compound	case	functional	remark	energetically favoured charge state with E$_{F}$ at the top of the Al$_{0.25}$Ga$_{0.75}$N valence band [e]	charge state with the lowest formation energy for E$_{F}$ at the CBM of Al$_{0.25}$Ga$_{0.75}$N [e]
Ga on Si's site near the interface of Si3N4 on the polar faces of Al0.25Ga0.75N	1.9 Å into the amorphous Si3N4 from interface 1, the metal face, (0001), of Al0.25Ga0.75N against Si3N4, at a site bonded to 4 N	HISS	one site in one model; shallow levels aren't counted; includes a wider rearrangement of the stack; the defect moves or rebonds away from this site	1	-1
Se-for-N substitution at a threefold N bonded to three Al, close to the Al$_{2}$O$_{3}$-on-Al$_{0.25}$Ga$_{0.75}$N(0001) interface	1.3 Å deep in Al$_{0.25}$Ga$_{0.75}$N, interface 2, N-face (000-1) Al$_{0.25}$Ga$_{0.75}$N/Al$_{2}$O$_{3}$	TASK	one site in one model; shallow levels aren't counted; the carrier is trapped on other atoms nearby	1	0.00